DFT results

Q: What does RPBE//r2SCAN+rVV10 give for the reaction InCl(g) → InCl* (adsorption of a growth species) on c(4×4)β reconstruction of clean AlAs(001) (1.28 nm² surface cell) (remark: not checked against measurements; a bond of the slab itself opens)?
A: The energy of adsorption (negative = bound) is -0.04 eV.

Q: What does rev-vdW-DF2 on r2SCAN+rVV10 geometries give for a lone CO molecule on free-standing 2D h-BN with an 16-atom vacancy of four rings in a pyrene arrangement, the pore rim of 10 atoms each carrying one H (relaxed defect has inequivalent sides, one taken as the top) (remark: r2SCAN+rVV10 missed its lab check on the few such cases measured)?
A: The E_ads,phys (upper side, < 0 if bound) is -0.149 eV.

Task: estimate the HSE06-D3(BJ)//r2SCAN+rVV10 result for the reaction InCl(g) → InCl* (adsorption of a growth species) on clean InAs(111)B-2×2 (1.92 nm² cell) (remark: not checked against measurements).
Answer: adsorption energy Ead (more negative means stronger binding) -1.07 eV

Task: estimate the rev-vdW-DF2 result for the S adatom on the mixed Ni/Si-terminated NiSi(010) surface (axes b < a < c, 1.7 S atoms/nm², most stable site) (remark: this method missed its lab check on pure metals).
Answer: S adsorption energy E_ads referenced to gas-phase H2S minus H2 (negative values are exothermic) -1.91 eV

Task: estimate the rev-vdW-DF2 result for the P adatom on Cu(100) (P coverage 1.7 atoms/nm², lowest-energy site) (remark: this method missed its lab check on pure metals).
Answer: P chemisorption energy (gas ref. PH3 − 3/2 H2, exothermic negative) -1.14 eV

Task: estimate the rev-vdW-DF2 result for the N adatom on Nb(110) (N coverage 1.6 atoms/nm², lowest-energy site) (remark: this method missed its lab check on pure metals).
Answer: N chemisorption energy (gas ref. NH3 − 3/2 H2, exothermic negative) -1.87 eV